Relaxed structures from a DFT study of As on O's site at the threading mixed (a+c) dislocation in ZnO (P63mc)

They can include metastable forms and reference structures, such as a clean host or a free molecule. Learned potentials proposed many of the starting structures, and made any amorphous part.

The defect in the dipole's cell (AsO335Zn336, charge -1), relaxed in r2SCAN:
672
Lattice="19.4025 -19.5811 2.2742 19.1206 19.5811 -3.3933 0 0 10.4225" pbc="T T T"
O 21.895 9.295 -1.958
O 17.105 12.083 -2.037
O 23.545 12.13 -1.994
O 15.607 14.97 -2.016
O 20.341 12.099 -1.945
O 18.883 14.911 -1.86
O 22.123 14.928 -1.839
Zn 28.33 7.546 -1.727
Zn 13.817 10.253 -1.674
O 17.669 17.71 -1.691
Zn 26.712 10.277 -1.598
O 20.87 17.713 -1.644
Zn 15.463 13.047 -1.508
Zn 25.141 7.502 -1.398
Zn 17.022 10.189 -1.443
Zn 23.503 10.268 -1.382
Zn 25.167 13.07 -1.406
Zn 26.854 4.77 -1.304
Zn 18.694 7.403 -1.312
Zn 21.947 7.456 -1.267
Zn 20.272 10.224 -1.336
Zn 18.706 13.011 -1.328
Zn 21.947 13.043 -1.297
Zn 17.242 15.818 -1.23
Zn 20.502 15.824 -1.161
Zn 35.734 0.919 -1.086
Zn 20.517 4.658 -1.089
Zn 23.731 4.686 -1.107
O 30.652 1.537 -0.936
Zn 28.816 2.191 -0.905
Zn 19.274 18.621 -0.947
Zn 32.576 1.288 -0.819
Zn 19.361 1.898 -0.81
Zn 22.56 1.901 -0.799
Zn 25.746 1.925 -0.841
O 32.956 4.845 -0.668
Zn 21.322 -0.89 -0.465
Zn 24.5 -0.891 -0.467
O 11.65 1.874 -0.541
Zn 34.594 3.763 -0.487
Zn 27.597 -0.81 -0.423
Zn 30.417 -0.352 -0.295
O 7.216 4.694 -0.301
Zn 13.012 0.555 -0.223
O 31.682 -4.441 -0.14
Zn 26.572 -3.685 -0.118
O 10.549 4.606 -0.136
O 9.027 7.455 -0.091
Zn 3.639 0.916 0.002
Zn 6.84 0.928 -0.004
Zn 10.024 0.872 -0.01
Zn 29.867 -3.633 0.081
O 29.787 4.842 0.093
O 10.693 10.284 0.053
Zn 28.372 -6.481 0.174
Zn 17.034 -3.74 0.155
Zn 5.58 3.726 0.228
O 12.307 7.355 0.159
O 28.246 7.569 0.237
Zn 8.831 3.703 0.295
Zn 31.533 4.125 0.319
O 13.959 4.38 0.345
O 13.868 10.266 0.321
Zn 7.36 6.525 0.427
O 26.647 10.313 0.37
Zn 31.618 -6.375 0.467
Zn 12.126 3.56 0.506
O 15.475 7.332 0.476
O 17.06 10.197 0.544
O 15.51 13.052 0.482
O 12.354 -4.705 0.648
O 33.831 -1.749 0.601
Zn 10.594 6.447 0.595
O 25.107 7.497 0.569
O 20.276 10.238 0.644
O 23.473 10.289 0.59
O 25.109 13.123 0.567
Zn 15.579 -6.557 0.693
O 26.826 4.726 0.661
Zn 29.929 6.704 0.677
O 18.724 7.384 0.673
O 21.949 7.442 0.709
O 18.712 13.051 0.656
O 21.921 13.083 0.68
O 10.74 -7.463 0.81
Zn 33.331 -3.697 0.789
O 17.253 4.528 0.777
Zn 12.232 9.245 0.787
Zn 28.323 9.424 0.841
O 17.244 15.894 0.766
O 20.481 15.883 0.823
O 35.783 1.028 0.897
O 20.538 4.61 0.896
O 23.741 4.645 0.868
Zn 13.828 6.3 0.929
Zn 13.801 12.151 0.944
Zn 14.009 -9.327 0.951
O 19.267 18.695 1.031
Zn 14.052 -3.883 1.053
O 25.792 1.851 1.144
O 28.901 2.002 1.07
Zn 26.762 6.624 1.123
Zn 15.403 9.234 1.06
Zn 25.112 9.366 1.147
O 7.58 -7.45 1.19
Zn 12.424 -6.568 1.228
O 9.289 -4.678 1.212
O 32.631 1.228 1.157
O 16.17 1.699 1.182
O 19.384 1.82 1.176
O 22.592 1.841 1.185
Zn 18.661 9.275 1.243
Zn 17.079 12.062 1.184
Zn 23.551 12.137 1.247
Zn 15.594 14.858 1.213
Zn 35.531 -0.893 1.251
Zn 28.458 3.9 1.275
Zn 17.079 6.451 1.251
Zn 21.902 9.324 1.278
Zn 20.325 12.1 1.287
Zn 10.808 -9.312 1.414
Zn 15.583 3.607 1.354
Zn 20.348 6.512 1.385
Zn 23.575 6.541 1.352
Zn 18.863 14.884 1.363
Zn 22.105 14.908 1.395
O 6.187 -4.629 1.462
O 11.321 -1.946 1.515
O 14.913 -1.405 1.546
O 21.343 -0.964 1.518
O 24.536 -0.956 1.514
Zn 25.351 3.74 1.535
O 34.536 3.888 1.471
O 8.156 -1.822 1.648
O 18.122 -1.029 1.566
O 27.658 -0.912 1.552
O 30.64 -0.734 1.609
Zn 32.572 -0.697 1.604
Zn 18.902 3.715 1.565
Zn 22.157 3.731 1.611
Zn 17.683 17.673 1.564
Zn 20.861 17.674 1.588
Zn 9.24 -6.561 1.71
O 4.954 -1.833 1.731
O 12.97 0.578 1.732
Zn 30.759 1.818 1.727
Zn 10.941 -3.835 1.767
O 23.361 -3.752 1.812
Zn 34.315 1.979 1.792
O 23.35 -14.889 1.941
O 20.144 -3.758 1.876
O 26.626 -3.742 1.88
Zn 17.827 0.899 1.934
Zn 20.998 0.944 1.922
Zn 24.206 0.954 1.914
Zn 27.433 1.025 1.921
O 20.132 -14.89 2.015
O 21.909 -6.547 2.047
O 25.148 -6.544 2.027
O 10.044 0.948 1.962
O 3.667 0.961 1.982
O 6.871 0.981 1.974
O 21.897 -12.118 2.108
O 25.142 -12.113 2.077
O 23.569 -9.332 2.106
O 26.826 -9.331 2.146
O 16.971 -3.884 2.116
Zn 7.809 -3.709 2.084
O 29.915 -3.748 2.096
Zn 14.853 0.618 2.101
O 16.986 -14.822 2.236
O 20.345 -9.339 2.215
O 18.702 -6.585 2.237
O 28.407 -6.533 2.163
Zn 4.611 -3.718 2.214
Zn 29.161 -1.957 2.19
Zn 22.944 -1.859 2.245
O 31.406 3.738 2.186
O 5.604 3.777 2.212
Zn 19.829 -18.688 2.298
O 18.695 -12.085 2.285
Zn 19.762 -1.86 2.289
Zn 26.101 -1.857 2.294
Zn 13.037 -1.452 2.34
Zn 9.815 -0.974 2.34
O 8.872 3.772 2.285
Zn 16.582 -1.974 2.377
Zn 3.353 -0.936 2.449
Zn 6.574 -0.92 2.414
O 7.38 6.569 2.409
Zn 21.76 -15.882 2.523
O 17.126 -9.311 2.49
O 31.675 -6.37 2.469
Zn 21.769 -4.65 2.545
Zn 24.98 -4.645 2.527
O 12.208 3.661 2.51
Zn 18.581 -15.903 2.646
O 15.504 -12.038 2.616
Zn 33.098 4.687 2.553
O 10.633 6.486 2.582
O 29.873 6.549 2.635
Zn 23.529 -13.067 2.671
Zn 25.192 -10.257 2.737
Zn 23.534 -7.453 2.691
Zn 26.758 -7.45 2.735
O 15.492 -6.538 2.658
Zn 18.636 -4.688 2.719
Zn 28.235 -4.648 2.684
Zn 11.728 1.732 2.678
Zn 2.071 1.855 2.703
Zn 5.274 1.881 2.686
Zn 8.485 1.868 2.704
Zn 20.321 -13.079 2.766
Zn 21.98 -10.272 2.776
Zn 28.437 -10.255 2.835
Zn 20.353 -7.471 2.806
O 33.413 -3.661 2.791
O 12.269 9.253 2.782
O 28.262 9.335 2.805
O 13.92 -9.289 2.917
Zn 30.031 -7.402 2.922
O 13.85 -3.662 2.915
Zn 7.234 4.666 2.925
O 13.883 6.3 2.932
O 13.85 12.151 2.945
Zn 17.152 -13.03 3.02
Zn 18.783 -10.25 2.968
O 12.3 -12.024 3.125
Zn 17.17 -7.452 3.1
Zn 31.585 -4.466 3.067
Zn 10.533 4.565 3.076
O 26.708 6.533 3.091
Zn 9.004 7.453 3.129
O 15.445 9.216 3.056
O 25.08 9.32 3.115
O 12.329 -6.494 3.196
Zn 15.505 -4.652 3.206
O 35.554 -0.809 3.232
O 28.414 3.744 3.237
O 17.12 6.41 3.241
O 18.688 9.25 3.227
O 17.12 12.057 3.174
O 23.548 12.127 3.218
O 15.643 14.876 3.203
Zn 15.604 -10.213 3.321
Zn 30.118 4.733 3.335
O 23.552 6.477 3.326
O 21.901 9.292 3.254
Zn 10.652 10.296 3.27
O 20.346 12.096 3.267
O 18.893 14.907 3.348
O 10.723 -9.26 3.381
O 15.654 3.528 3.361
O 20.356 6.463 3.365
Zn 12.243 7.346 3.369
O 22.126 14.926 3.373
Zn 14.011 -12.918 3.477
O 25.323 3.652 3.511
Zn 13.847 4.381 3.527
Zn 28.37 7.504 3.475
Zn 13.815 10.244 3.538
O 17.706 17.724 3.546
Zn 14.004 -7.447 3.565
Zn 34.082 -2.021 3.596
O 18.923 3.647 3.554
O 22.149 3.657 3.592
Zn 26.726 10.261 3.613
O 20.886 17.713 3.57
O 9.154 -6.493 3.677
O 10.8 -3.701 3.73
O 32.603 -0.596 3.721
Zn 30.611 -0.495 3.703
O 30.634 1.416 3.662
O 34.282 2.134 3.745
Zn 15.416 7.324 3.689
Zn 15.473 12.984 3.735
Zn 12.406 -10.182 3.779
Zn 25.159 7.495 3.814
Zn 17.029 10.169 3.773
Zn 23.51 10.265 3.829
Zn 25.173 13.064 3.806
Zn 12.511 -4.662 3.896
O 17.797 0.827 3.91
O 20.974 0.866 3.902
O 24.181 0.872 3.897
O 27.417 0.914 3.902
Zn 26.9 4.765 3.902
Zn 18.701 7.395 3.901
Zn 21.957 7.452 3.945
Zn 20.277 10.221 3.876
Zn 18.709 13.009 3.883
Zn 21.95 13.041 3.916
Zn 17.219 4.585 3.987
Zn 17.243 15.819 3.956
Zn 10.836 -7.427 4.058
O 7.723 -3.631 4.056
O 14.78 0.565 4.059
Zn 20.529 4.654 4.124
Zn 23.755 4.68 4.105
Zn 20.505 15.825 4.052
O 4.559 -3.655 4.191
O 22.942 -1.917 4.225
Zn 35.753 0.912 4.192
Zn 32.529 1.466 4.158
O 19.859 -18.635 4.279
O 19.73 -1.931 4.266
O 26.172 -1.903 4.271
O 29.405 -1.823 4.289
O 12.959 -1.324 4.302
O 9.729 -0.884 4.325
Zn 28.93 2.124 4.282
Zn 19.301 18.627 4.281
Zn 7.62 -7.436 4.44
O 16.594 -2.099 4.352
O 3.315 -0.869 4.428
O 6.51 -0.846 4.394
Zn 16.159 1.841 4.393
Zn 19.369 1.896 4.403
Zn 22.576 1.898 4.416
Zn 25.777 1.922 4.386
O 21.77 -15.83 4.502
Zn 9.321 -4.708 4.461
O 21.72 -4.687 4.519
O 24.97 -4.669 4.51
O 32.915 4.846 4.495
O 18.571 -15.828 4.621
O 23.531 -13.024 4.648
O 20.3 -13.033 4.74
O 21.955 -10.248 4.749
O 25.199 -10.226 4.716
O 23.516 -7.453 4.667
O 26.788 -7.424 4.72
O 18.544 -4.748 4.685
Zn 6.182 -4.649 4.705
O 28.303 -4.593 4.674
Zn 21.337 -0.892 4.748
Zn 24.541 -0.885 4.748
O 2.028 1.915 4.681
O 5.236 1.936 4.664
O 8.451 1.934 4.683
O 11.654 1.875 4.67
O 28.463 -10.229 4.823
O 20.294 -7.48 4.774
Zn 11.245 -2.072 4.758
Zn 14.891 -1.31 4.783
Zn 18.114 -0.914 4.79
Zn 27.743 -0.839 4.8
Zn 34.579 3.816 4.772
O 18.728 -10.237 4.936
O 30.078 -7.384 4.921
Zn 8.122 -1.874 4.88
O 7.218 4.695 4.911
O 17.098 -12.985 4.985
Zn 23.34 -3.688 5.038
Zn 4.932 -1.87 4.963
Zn 13.016 0.556 4.989
Zn 18.296 -17.731 5.056
O 17.075 -7.491 5.066
O 31.695 -4.427 5.092
Zn 20.145 -3.677 5.111
Zn 26.582 -3.682 5.096
O 10.551 4.608 5.075
O 9.028 7.456 5.12
Zn 23.391 -14.918 5.176
O 15.349 -4.759 5.161
Zn 3.649 0.916 5.215
Zn 6.846 0.929 5.208
Zn 10.028 0.873 5.202
Zn 20.202 -14.925 5.257
Zn 21.936 -12.12 5.347
Zn 25.153 -12.109 5.308
O 15.514 -10.243 5.285
Zn 23.579 -9.304 5.341
Zn 21.917 -6.493 5.283
Zn 25.134 -6.493 5.259
Zn 29.886 -3.546 5.324
O 29.987 4.751 5.304
O 10.695 10.288 5.266
O 13.9 -13 5.43
Zn 26.815 -9.297 5.373
Zn 28.385 -6.457 5.383
Zn 17.035 -3.742 5.367
Zn 5.583 3.728 5.44
O 12.31 7.359 5.371
O 28.281 7.532 5.438
Zn 17.081 -14.878 5.472
Zn 18.763 -12.102 5.528
Zn 20.383 -9.315 5.457
O 13.896 -7.498 5.528
Zn 18.739 -6.529 5.483
Zn 8.833 3.705 5.507
O 13.87 10.276 5.533
O 34.188 -2.003 5.597
O 13.962 4.382 5.557
Zn 7.361 6.527 5.638
O 26.659 10.299 5.58
O 12.318 -10.242 5.742
Zn 17.191 -9.325 5.738
Zn 31.62 -6.375 5.675
Zn 32.623 -0.974 5.661
Zn 12.128 3.561 5.718
Zn 31.676 3.887 5.668
O 15.478 7.337 5.688
O 15.498 13.09 5.721
Zn 10.596 6.45 5.806
Zn 29.967 6.63 5.845
O 25.128 7.489 5.782
O 17.058 10.21 5.76
O 23.479 10.286 5.802
O 25.112 13.118 5.779
Zn 15.591 -12.102 5.88
Zn 15.581 -6.566 5.907
O 12.347 -4.719 5.857
O 26.884 4.721 5.869
O 18.728 7.388 5.887
O 21.959 7.439 5.921
O 20.279 10.238 5.855
O 18.713 13.053 5.867
O 21.922 13.084 5.893
O 10.741 -7.479 6.021
Zn 33.386 -3.779 6.035
O 32.45 2.091 5.976
O 17.26 4.531 5.988
Zn 12.235 9.25 5.998
Zn 28.334 9.39 6.04
O 17.247 15.888 5.951
O 20.476 15.886 6.036
O 20.552 4.61 6.109
O 23.773 4.639 6.079
Zn 13.83 6.303 6.14
Zn 14.009 -9.337 6.16
O 35.675 1.008 6.19
Zn 13.798 12.164 6.161
Zn 14.048 -3.908 6.259
O 29.038 1.992 6.254
Zn 26.787 6.617 6.336
Zn 15.403 9.239 6.271
O 19.207 18.693 6.256
Zn 12.438 -12.08 6.376
O 7.585 -7.462 6.404
Zn 12.422 -6.58 6.441
O 9.29 -4.685 6.423
O 16.174 1.701 6.393
O 19.393 1.821 6.388
O 22.613 1.84 6.398
O 25.842 1.847 6.367
Zn 28.531 3.874 6.406
Zn 25.118 9.361 6.355
Zn 17.07 12.083 6.396
Zn 15.56 14.94 6.406
Zn 17.082 6.453 6.462
Zn 18.659 9.281 6.454
Zn 21.905 9.322 6.488
Zn 20.324 12.101 6.497
Zn 23.552 12.136 6.457
Zn 10.82 -9.329 6.629
Zn 35.548 -0.936 6.57
Zn 15.588 3.61 6.565
Zn 20.354 6.514 6.595
Zn 23.588 6.537 6.558
Zn 18.853 14.889 6.571
Zn 22.101 14.911 6.605
O 6.19 -4.634 6.675
O 11.324 -1.951 6.727
O 21.356 -0.963 6.729
O 24.567 -0.952 6.726
Zn 25.398 3.743 6.741
O 34.524 3.966 6.742
O 14.922 -1.392 6.761
O 18.131 -1.026 6.776
O 27.772 -0.947 6.779
Zn 18.911 3.717 6.774
Zn 22.179 3.733 6.817
Zn 17.601 17.662 6.752
Zn 20.826 17.681 6.799
Zn 9.244 -6.569 6.92
O 4.962 -1.835 6.943
O 8.16 -1.826 6.859
O 12.97 0.577 6.944
Zn 34.149 2.035 6.941
O 18.238 -17.664 7.034
Zn 10.942 -3.84 6.979
O 23.359 -3.749 7.021
O 20.143 -3.756 7.087
O 26.611 -3.752 7.086
Zn 17.832 0.902 7.143
Zn 21.012 0.947 7.13
Zn 24.238 0.96 7.121
Zn 27.52 1.015 7.076
O 20.135 -14.884 7.228
O 23.353 -14.887 7.152
O 25.146 -6.543 7.239
O 10.044 0.946 7.173
O 3.66 0.962 7.197
O 6.87 0.98 7.187
O 21.898 -12.115 7.319
O 25.143 -12.112 7.288
O 23.568 -9.331 7.317
O 21.908 -6.544 7.258
O 16.972 -3.88 7.327
Zn 7.812 -3.713 7.295
O 29.888 -3.733 7.331
As 31.176 -0.473 7.324
Zn 14.855 0.622 7.313
Zn 30.8 1.895 7.27
O 16.981 -14.807 7.437
O 20.344 -9.336 7.426
O 26.826 -9.332 7.356
O 18.699 -6.583 7.448
O 28.406 -6.538 7.368
Zn 4.614 -3.721 7.425
O 5.603 3.776 7.424
Zn 19.853 -18.692 7.516
O 18.693 -12.08 7.494
Zn 19.772 -1.856 7.499
Zn 22.967 -1.851 7.451
Zn 26.157 -1.848 7.466
Zn 13.045 -1.459 7.549
O 8.872 3.771 7.496
Zn 16.589 -1.97 7.586
Zn 9.819 -0.977 7.551
Zn 6.581 -0.922 7.628
O 7.38 6.567 7.62
Zn 21.762 -15.878 7.735
O 17.12 -9.311 7.703
O 31.675 -6.361 7.675
Zn 24.973 -4.642 7.745
Zn 29.293 -1.877 7.667
Zn 3.366 -0.936 7.666
O 12.208 3.661 7.721
O 31.304 3.807 7.666
Zn 18.575 -15.89 7.847
O 15.492 -12.042 7.842
Zn 21.769 -4.646 7.757
Zn 33.034 4.723 7.799
O 10.635 6.486 7.794
O 29.823 6.621 7.816
Zn 23.529 -13.065 7.881
Zn 25.192 -10.256 7.947
Zn 23.533 -7.453 7.901
Zn 26.758 -7.45 7.943
O 15.49 -6.532 7.87
Zn 18.636 -4.686 7.931
Zn 28.217 -4.647 7.873
Zn 11.729 1.731 7.889
Zn 2.059 1.856 7.915
Zn 5.272 1.88 7.897
Zn 8.485 1.867 7.915
Zn 20.319 -13.074 7.979
Zn 21.978 -10.27 7.987
Zn 28.438 -10.252 8.046
Zn 20.352 -7.468 8.017
O 33.377 -3.572 8.034
O 12.273 9.256 7.993
O 28.247 9.363 8.007
O 13.916 -9.282 8.124
Zn 30.032 -7.394 8.133
O 13.846 -3.658 8.116
Zn 7.233 4.664 8.136
O 13.883 6.302 8.143
Zn 17.151 -13.022 8.234
Zn 18.781 -10.246 8.179
O 13.851 12.163 8.16
O 12.307 -12.007 8.334
Zn 17.167 -7.451 8.312
Zn 31.574 -4.447 8.252
Zn 10.533 4.565 8.287
O 26.693 6.539 8.306
Zn 9.005 7.45 8.34
O 15.444 9.222 8.266
O 25.073 9.325 8.325
O 12.327 -6.491 8.409
Zn 15.505 -4.644 8.418
O 28.324 3.723 8.388
O 18.679 9.26 8.437
Zn 15.595 -10.214 8.532
O 35.373 -0.864 8.535
O 17.117 6.413 8.451
O 23.539 6.48 8.533
Zn 10.653 10.292 8.48
O 10.724 -9.26 8.594
O 15.651 3.53 8.571
Zn 29.932 4.84 8.551
O 20.348 6.468 8.574
Zn 12.244 7.349 8.579
Zn 13.988 -12.956 8.68
O 25.287 3.652 8.714
Zn 13.845 4.383 8.737
Zn 14.003 -7.443 8.776
O 18.915 3.648 8.763
O 22.132 3.657 8.798
O 9.152 -6.494 8.887
O 10.799 -3.702 8.942
O 32.164 -0.64 8.924
O 34.165 2.072 8.936
Zn 15.414 7.33 8.9
Zn 12.407 -10.179 8.998
Zn 33.716 -1.849 8.985
Zn 12.513 -4.659 9.11
O 17.79 0.828 9.12
O 20.962 0.865 9.11
O 24.156 0.865 9.103
O 27.381 0.921 9.067
Zn 17.214 4.588 9.197
Zn 10.834 -7.428 9.269
O 7.721 -3.632 9.267
O 14.775 0.569 9.273
O 4.558 -3.656 9.402
O 22.913 -1.927 9.43
O 19.835 -18.626 9.5
O 19.719 -1.933 9.476
O 26.104 -1.929 9.45
O 12.957 -1.324 9.512
O 9.725 -0.885 9.536
Zn 7.623 -7.449 9.648
O 16.591 -2.098 9.562
O 3.294 -0.872 9.643
O 6.501 -0.848 9.607
Zn 16.155 1.844 9.604
O 21.766 -15.831 9.715
Zn 9.319 -4.71 9.671
O 21.714 -4.691 9.731
O 24.959 -4.678 9.728
O 29.279 -1.852 9.669
O 18.557 -15.824 9.824
O 23.529 -13.027 9.858
O 25.195 -10.233 9.927
O 23.511 -7.459 9.878
O 26.778 -7.44 9.929
Zn 6.18 -4.652 9.914
O 18.541 -4.748 9.896
O 28.268 -4.632 9.87
O 2.015 1.911 9.892
O 5.229 1.934 9.875
O 8.447 1.932 9.893
O 20.297 -13.034 9.953
O 21.953 -10.251 9.96
O 28.463 -10.233 10.034
O 20.292 -7.479 9.985
Zn 11.242 -2.071 9.968
Zn 14.889 -1.307 9.989
Zn 18.109 -0.912 10
O 18.729 -10.23 10.146
O 30.075 -7.387 10.134
Zn 8.117 -1.875 10.091
Zn 18.247 -17.724 10.241
O 17.103 -12.965 10.199
Zn 23.333 -3.69 10.25
Zn 4.919 -1.869 10.174
O 17.073 -7.486 10.277
Zn 20.143 -3.676 10.321
Zn 23.388 -14.921 10.387
O 15.343 -4.749 10.373
Zn 20.193 -14.929 10.465
Zn 25.151 -12.114 10.52
O 15.51 -10.232 10.496
Zn 21.916 -6.495 10.495
Zn 25.13 -6.502 10.468
O 13.875 -12.981 10.648
Zn 21.935 -12.123 10.558
Zn 23.578 -9.309 10.552
Zn 26.811 -9.309 10.585
Zn 17.093 -14.854 10.694
Zn 18.769 -12.092 10.742
Zn 20.385 -9.313 10.669
O 13.896 -7.49 10.739
Zn 18.739 -6.529 10.694
Zn 17.189 -9.321 10.946
O 12.314 -10.22 10.962
Zn 15.579 -12.096 11.073
Zn 12.407 -12.061 11.579
O 18.216 -17.658 12.217
